{"compound": "trigonal Nb2SSeTe2", "space_group": "P3m1, no. 156", "system": "P3m1-type order, 27% pairs of dissimilar atoms", "method": "vdW-DF3-opt1", "remark": "doubtful: it includes the strain energy of another functional's geometry", "total energy with respect to the P3m1 configuration with 8% unlike-atom pairs [meV per atom]": 10.03}